Simulation summary

Calculations on the gas-phase dissociative electron attachment e⁻ + iPr-amd → CH3CHNC(CH3)NCH(CH3)2 + CH3⁻ (parent molecule: the neutral radical of the N,N'-diisopropylacetamidinato ligand) with PBE0-D3(BJ)//ωB97X-D3(BJ) (remark: not checked against measurements) yield a thermochemical onset at 0 K of 1.25 eV.